Calculated properties

O6Pd2Ti (P-31m); HSE06; calculated minimum vertical band gap 2.460 eV; isotropic shear modulus μ (Hill approximation) 122.1 GPa; Hill-averaged Young's modulus 313.4 GPa; elastic tensor component C11 434.9 GPa; elastic tensor component C12 176.4 GPa; elastic tensor component C13 184.1 GPa
ordered Hf0.75Zr0.25O2 (P-4m2), ε_biax = -2% in the (001) plane; GLLB-SC; calculated minimum vertical band gap 7.742 eV
ordered Hg0.375Zn0.625S0.875Se0.125 (P3m1); PBE0@PBE; calculated minimum vertical band gap 1.890 eV
YScGaN3 (Imm2); HSE06; calculated minimum vertical band gap 2.789 eV
ordered Rb0.25K0.75I (Cmmm), keeping the RbTl3I4 lattice; evGW@r2SCAN; calculated minimum vertical band gap 6.997 eV
As2Be (C2/c); TM; calculated minimum vertical band gap 0.462 eV
C6Br6 (P21/c), on the lattice of C6I6; B3PW91; calculated minimum vertical band gap 4.228 eV
ordered In0.4Al0.6As0.6Sb0.4 (Imm2); HSE06; calculated minimum vertical band gap 1.024 eV
orthorhombic perovskite O3SrZr (Pnma), under uniaxial strain of +2.4% in the [100] direction; HSE06; calculated minimum vertical band gap 5.309 eV; ΔE vs. the undeformed cell 5.391 meV atom⁻¹; uniaxial stress (tension positive) 5.241 GPa
H5AsCl2 (Imm2); HSE06+D3(BJ); calculated minimum vertical band gap 6.319 eV
Zr2Mo3WO16 (P1), +0.5% biaxial strain in the (001) plane; HSE06; calculated minimum vertical band gap 4.478 eV
Nb2Te9 (C2/c), keeping the V2Te9 lattice; HSE06+D3(BJ); calculated minimum vertical band gap 0.751 eV
SnGeAs4Te8 (C2/m); B1WC (remark: doubtful); calculated minimum vertical band gap 0.629 eV
Ga2HgSSe3 (P1); HSE06; calculated minimum vertical band gap 2.025 eV; hole effective mass (harmonic mean over directions) 0.359 m0
Li4OS5Sn2 (Cm); RS-DDH+SOC; calculated minimum vertical band gap 2.456 eV
NbO5V (P4/nmm); HSE12; calculated minimum vertical band gap 3.478 eV
Cd2Be5S7 (R3m); HSE06; calculated minimum vertical band gap 2.611 eV
Ca4Se5Zn (R-3m); HSE06; calculated minimum vertical band gap 2.957 eV
F6PbSr (R-3); LDA (VWN); calculated minimum vertical band gap 2.892 eV
S4Se2Sn2Zr (Cm), under uniaxial strain of +0.8% in the [010] direction; HSE06+D3; calculated minimum vertical band gap 1.885 eV; hole effective mass (harmonic mean over directions) 0.447 m0; ΔE vs. the undeformed cell 0.546 meV atom⁻¹; uniaxial stress (tension positive) 0.919 GPa
Ba2HfSe4 (P21/m); HSE06; calculated minimum vertical band gap 2.999 eV
AsS2 (C2/m); mTASK; calculated minimum vertical band gap 1.960 eV
MgCd4S3Se2 (R3m); HSE06; calculated minimum vertical band gap 1.740 eV; hole effective mass (harmonic mean over directions) 0.412 m0
Mg3Se2Sn2Te3 (C2/m); HSE06; calculated minimum vertical band gap 1.209 eV